Y2ScAu in Imm2, (010) surface, 12.7 Å film | MS-B86bl | calculated energy gap 0.00 eV
tetragonal La₂NiIn₁₀ in I4/mmm, neutral La vacancy, 26-atom simulation cell | HSE12 (remark: doubtful) | density of states N(E) averaged over approximately EF ± 0.4 eV 0.226 states/eV per atom